compound  symmetry  case  method  remark  result
O-precovered Mo(110) (θ = 0.5 ML, threefold hollows, 2×1 structure)  -  reaction SiMe3(NMe2) → SiMe3* + NMe2* (SiMe3(NMe2) = (dimethylamino)trimethylsilane), simulation cell cross-section 1.12 nm²  r2SCAN+rVV10  not checked against measurements  energy of the adsorbed products relative to the separated reactants -1.70 eV
α-cristobalite SiO2(101) with 4.9 single silanols per nm²  -  reaction O-BCl2* + H → O-BCl* + HCl (ligand's removal by a hydrogen atom; following O-H* + BCl3 → O-BCl2* + HCl; the grafted B is bonded to one O of the surface), 1.63 nm² cell  ωB97M-V//r2SCAN+rVV10  not checked against measurements  activation barrier from the adsorbed state 1.15 eV; E$_{TS}$ relative to separated reactants 1.16 eV; reverse activation energy from the adsorbed products 0.69 eV; overall kinetic barrier for reaction and desorption (largest cumulative climb between any state and a later one) 1.16 eV
Cu-Ti-Al compound Cu$_2$TiAl  Fm$\bar{3}$m  monocrystalline with (110) top facet, current flow in the plane of that facet and normal to [1$\bar{1}$0], zero surface specularity  r2SCAN + a Boltzmann size-effect model  not checked against measurements; its bulk resistivity comes from a calculation that missed its lab check  electrical resistivity as a 5 nm thin film at 295 K 22.6 uOhm cm; electrical resistivity as a 10 nm thin film at 295 K 19.3 uOhm cm; electrical resistivity as a 20 nm thin film at 295 K 17.4 uOhm cm
solid Ir(C15H27Si)(C6H10) (C15H27Si has SMILES Cc1c(C)c([Si](C)(C)C(C)(C)C)[c-](C)c1C, C6H10 has SMILES C=C(C)C(=C)C)  -  molecular crystal, sp. gr. P$\bar{1}$, Z(primitive) = 2, assumed isotypic with the Rh analogue  rev-vdW-DF2  -  density ρ 1.606 g/cm³